[DFT-r2SCAN] Tm(SeO3)Br (P2_1/m): cell volume per atom = 20.6 Å³/atom
[HSEsol] Cu2CdSiSe4 (I-42m): computed minimum direct band gap = 1.55 eV, crystallographic density Dx = 5.53 g/cm³, E_compound − E_competing phases = -22 meV atom⁻¹
[DFT-r2SCAN] manganese ruthenium germanide (Mn2RuGe) (P4/mmm): formation energy = -0.22 eV per atom
[DFT-HSE06] copper palladium fluoride (CuPdF6) (C2): computed minimum direct band gap = 2.60 eV